Simulation summary

Br$_3$CsPb in R$\bar{3}$c, no. 167 by HSE06 → calculated smallest direct gap 2.628 eV
CoMnNi$_2$ in Pmmm, no. 47, biaxial ε$_∥$ = -0.75%, (001) plane by PBEsol → longest distance from Ni to its first shell of neighbours 2.536 Å, strain normal to the (001) plane 0.478 %
Cs$_4$KP$_2$Rb in P$\bar{6}$2m, no. 189 by PET-OMat-S (machine-learned potential) → elastic constant C44 5.70 GPa, Poisson's ratio (Hill average) 0.289, longitudinal speed of sound in a polycrystal 2.319 km/s, transverse speed of sound in a polycrystal 1.263 km/s, elastic Debye temperature 118.1 K
Al$_2$Mn$_3$Si in Cmmm, no. 65 by PBEsol → density of states within about 0.2 eV of the Fermi level 0.572 states/eV per atom, spin polarisation near the Fermi level -40.52 %, shear modulus (Hill average) 86.28 GPa, Young's modulus (Hill average) 220.2 GPa, largest spin moment on one atom 2.086 μB, Poisson's ratio (Hill average) 0.276
Sn5SSe3Te in R3m, at 4 GPa by MS1 → volume 25.6 Å³/atom
C$_9$H$_3$Cl$_2$NO$_2$S in C2/c, no. 15, at 4.5 gigapascals by HSE06+D3 → electron effective mass 2.61 m_e
Mo$_2$STe$_3$ in Pm, no. 6 by optPBE-vdW (remark: doubtful: it includes the strain energy of another functional's geometry) → formation energy -0.40 eV/atom
AgIr$_6$Pt in P4/mmm, no. 123 by r2SCAN → elastic constant C33 453.9 GPa, elastic constant C44 154.6 GPa, Poisson's ratio (Hill average) 0.313, longitudinal speed of sound in a polycrystal 4.888 km/s, transverse speed of sound in a polycrystal 2.551 km/s, elastic Debye temperature 347.4 K
Fe$_3$Ir$_3$Pt in Cmcm, no. 63 by PBEsol → calculated band gap 0.00 eV
BCdLiN$_2$ in I$\bar{4}$m2, no. 119, with the lattice vectors of LiMgBN$_2$ by AM05+U → hole mass (harmonic mean over directions) 0.859 m_e, elastic constant C11 133.4 GPa, elastic constant C12 148.3 GPa, elastic constant C13 147.3 GPa, elastic constant C33 206.4 GPa
Bi$_2$Cs$_3$K$_2$Rb in P3m1, no. 156 by PET-MAD-S 1.6 (machine-learned potential) → volume 52.8 Å³/atom
Mn2SeTe in Pmmn, on the lattice of Cd2SeTe by WC → density of states within about 0.2 eV of the Fermi level 0.377 states/eV per atom, spin polarisation near the Fermi level 14.21 %, largest spin moment on one atom 4.285 μB